First-principles data

Crystal; Symmetry; Theory; Transparency bandwidth above the lowest plasmon energy [eV]; Energy width of the hyperbolic regime [eV]; C* (CIE L*C*h); CIELAB L*; CIELAB a*; CIE b*
Cu2LiSi; Fm-3m; r2SCAN; 0.00; 0.00; 45; 56; 40; -21
Ga2AlO4; Imma; r2SCAN; 3.80; 1.16; 32; 44; -20; 24
CuZnS2; R3m; r2SCAN; 2.17; 0.00; 42; 31; 42; -3
Ca4NdO5; I4/m; r2SCAN; 3.11; 0.00; 53; 29; 50; 19
F4Nb3O14Rb2W3; Pmm2; r2SCAN; 2.02; 0.40; 23; 42; 3; 23
Lu2Hf5N8; I4/mmm; r2SCAN; 0.68; 0.17; 25; 41; 1; -25
Cu12ZnAl2GeS16; I-42m; r2SCAN; 0.26; 0.00; 7; 33; -1; -7
LaO3Sr2; I4/mmm; r²SCAN+rVV10; 0.47; 0.00; 51; 38; 48; 18